Computed values

Q: What does r²SCAN give for the (110) surface of RhPtNiGa in F-43m (8.4 Å film) (remark: doubtful: it includes the strain energy of another functional's geometry)?
A: The surface energy per unit area is 1.64 J m-2.

Task: estimate the SOGGA result for the (100) surface of K2MgSnTe4 in I-42m (12.8 Å film).
Answer: surface energy per unit area 0.22 J m-2